Simulation summary

We ran rSCAN on LiSrZnF6 (P312, trigonal) (+1.5% biaxial strain in the (0001) plane) and found that its DOS within ~0.2 eV of EF is 1.057 states/eV per atom.

We ran PBEsol+SOC on LaMn2AlGaC (P4mm, tetragonal) and found that its DOS within ~0.2 eV of EF is 0.515 states/eV per atom, its maximum spin magnetic moment on a single atom is 0.932 μ_B and its largest single-atom μ_orb (magnitude) is 0.011 μ_B.